When Bi2Mg9Te6 [P-4m2] is calculated with r2SCAN+rVV10, the theoretical bandgap energy is 1.40 eV.
We ran DFT (r2SCAN) on O5TaY2 [P42/m, tetragonal] and found that its theoretical bandgap energy is 1.43 eV.
We ran DFT (r2SCAN) on IrO5Sc2 [P1, triclinic] and found that its theoretical bandgap energy is 0.00 eV.
We ran hybrid DFT (HSE06) on Th4AuAs3 [Pm-3m] and found that its theoretical bandgap energy is 0.00 eV.